At the r²SCAN level, a Zn atom (bonded to 4 O at 1.85 to 2.08 Å) in InGaZnO4 quenched into the amorphous state at 3 K ps⁻¹ (pristine, quenched model 5) (remark: such values missed their lab check; a learned potential made the glass) shows a nuclear quadrupole coupling constant C_Q of ⁶⁷Zn of -27.3 MHz and a quadrupolar asymmetry parameter η_Q of 0.70.